Simulation summary

KRbCo4Se4 (Cmmm) was studied in HSE12s, where its net spin moment equals 1.00 Bohr magnetons per atom.

orthorhombic Sr4SiGe3 (Pmm2, orthorhombic) was studied in HSEsol, where its electronic density of states near the Fermi level (within about 0.4 eV) equals 0.304 states/eV per atom.

A two-dimensional (2D) nanosheet of monoclinic SnCl2 (C2/m, monoclinic) (layer number N = 1) was studied in r²SCAN, where its computed minimum direct energy gap equals 2.895 eV. In experiments on bulk SnCl2 (Pnma), the band gap is 3.9 eV.

Pt5PdCo6 (Immm) was studied in PBEsol+DMFT, where its maximum long-time d-shell magnetic moment in the paramagnetic phase equals 1.533 Bohr magnetons, its largest instantaneous d-shell magnetic moment equals 1.890 Bohr magnetons and its quasiparticle mass enhancement equals 3.725.

Ru substituting for Pd (site 2 of 2) in D022 NbPd3 (I4/mmm) (1 in 27) was studied in rMS-RPBEl (remark: doubtful: it includes the strain energy of another functional's geometry), where its substitution energy equals 0.82 eV.

The (10-10) surface of Sc6MoAs2 (P-62m) (18.8 Å film) was studied in r2SCAN+SOC, where its electronic density of states near the Fermi level (within about 0.2 eV) equals 0.703 states/eV per atom.

Within PET-OMat-S (machine-learned potential), In substituting for Pd in Ba8Pd3Cu (R-3m) (1 in 6) is found to have a substitution energy of 1.04 eV.

Within PBEsol, a neutral antimony vacancy defect (site 1 of 2) in rhombohedral CdSbO3 (R3, rhombohedral) (30 atoms per supercell) is found to have a computed widest gap in the density of states around E_F of 0.232 eV and a computed energy gap between occupied and unoccupied states of 0.000 eV.

A neutral La vacancy (site 1 of 2) in MgLaSn (P63/mmc) (36-atom cell, from the pure elements) was studied in PET-MAD-S 1.6 (machine-learned potential), where its E_form equals 2.97 eV.

Within HISS, tetragonal Zr5Se4 (I4/m, tetragonal) is found to have a computed energy band gap of 0.00 eV.

Within r²SCAN, triclinic ZrTi3Ta6Si8 (P1, triclinic) is found to have an average distance d_avg from Zr to the 12 nearest atoms of 2.993 angstrom.

tetragonal Y5Cu4Ga (110) (P4/mmm, tetragonal) (9.7 Å thick) was studied in r2SCAN+D3(BJ), where its electronic density of states near the Fermi level (within about 0.2 eV) equals 0.753 states/eV per atom.